At the PET-OMat-S (machine-learned potential) level, the (11-20) surface of FeMo2 (P-3m1) (4.3 Å film) shows a surface energy γ of 2.39 J/m^2. According to DFT (PBEsol), the (110) face of B1 NaI (9.0 Å thick film) has a surface energy γ of 0.22 J/m^2.